1. InGaZnO4 (P2/m), Co on Ga's site, with its cations ordered, in its lowest form at each charge: DFT (r2SCAN) (remark: the spin is unsure; the supercell may bias an open shell's anisotropy; not checked against measurements) sensitivity of the defect formation energy to biaxial tensile strain in the (001) plane, charge state +1, electron chemical potential at the VBM 2 meV/%, dE^f/dε under [100] uniaxial tension, charge state +1, E<sub>F</sub> = E<sub>V</sub> -9 meV/%
2. chlorine–barium neutral-atom pair in isolation, lowest-energy state found, separate α and β spatial orbitals: scalar-relativistic r2SCAN number of excess majority-spin electrons at a distance of 0.35 Å 1, number of excess majority-spin electrons at a distance of 0.4 Å 1, number of excess majority-spin electrons at a distance of 0.45 Å 1, number of excess majority-spin electrons at a distance of 0.5 Å 1, number of excess majority-spin electrons at a distance of 0.6 Å 1, number of excess majority-spin electrons at a distance of 0.7 Å 1
3. quartz (SiO<sub>2</sub>) (P3<sub>2</sub>21, #154), Ir on the Si site, total spin moment of 1 μB in the -2 charge state and 2 μB in the -3 charge state, with a metastable structure in the -2 charge state: DD-r2SCAN (remark: a lower electronic state was found; the spin is unsure; an unsure charge correction; such values missed their lab check) lattice relaxation energy in charge state -2, starting from the relaxed structure of charge state -3 1.37 eV, Huang–Rhys factor in charge state -2, starting from the geometry of charge state -3 48, effective phonon energy at charge -2, -2/-3 configuration coordinate 23 meV, lattice relaxation energy in charge state -3, starting from the relaxed structure of charge state -2 1.67 eV, Huang–Rhys factor in charge state -3, starting from the geometry of charge state -2 49, effective phonon energy at charge -3, -2/-3 configuration coordinate 29 meV
4. hydroxylated m-HfO<sub>2</sub>(-111) slab with 2.3 singly coordinated and 2.3 bridge-bonded OH groups per nm² of surface, O atom (in C9H24HfN3O3; bonded to H and O; donating an H bond to O) of the adsorbed product of the step O-Hf(NEtMe)3* + O3 → O-Hf(NEtMe)2(NMeCHMe-OOOH)* (earlier: Hf(NEtMe)4 binds at O-H and loses NEtMe as HNEtMe), coverage = 0.76/nm2: HSE06 ΔSCF on r2SCAN+rVV10 geometries (remark: its lab check passed, but had no case like this; the product may have lower forms; less sure, as electrons probably drifted into a level that the hole pulls down) O 1s XPS peak position on a binding-energy scale zeroed at the adsorbate-free surface's vacuum level and calibrated with one measured line 539.32 eV, O 1s relative binding energy (substrate line set to zero) 4.13 eV